First-principles data

We ran r2SCAN+rVV10 on Hf(OiPr)4 adsorbed on Ru(0001), with a quarter layer of O in hcp hollows (2×2) (molecular adsorbate, areal density 0.57 nm⁻²) and found that its min. d(Hf–Ru), adsorbate Hf to surface Ru is 2.78 angstrom, its min. d(Hf–O), adsorbate Hf to surface O is 2.23 angstrom, its min. d(O–Ru), adsorbate O to surface Ru is 2.16 angstrom, its min. d(H–Ru), adsorbate H to surface Ru is 2.05 angstrom, its largest change in Hf-O bond length on adsorption is 0.257 angstrom and its largest change in C-O bond length on adsorption is 0.045 angstrom.